Simulation summary

NF3 adsorbed on bare GaN(10-10) (coverage 1.01 per nm², intact) was studied in r2SCAN+rVV10 (remark: at best metastable, as a reacted form is lower in r2SCAN+rVV10), where its net Bader charge on the adsorbate equals 0.00 e and its vacuum level shift on adsorption equals -0.32 eV.
Within rev-vdW-DF2, SiH3SiH2 adsorbed on Si-terminated CoSi2(111) precovered with 2.7 Me-amd per nm² (1.49 nm² cell, Me-amd: N,N'-dimethylacetamidinate) (remark: the layer rearranges into a higher form than its reference, and a lower one may exist; the layer has a lower arrangement that the search missed) is found to have a net Bader charge on the adsorbate of -0.17 e, a work function change on adsorption of 0.44 eV and a highest harmonic wavenumber of the adsorbate of 2157 cm-1.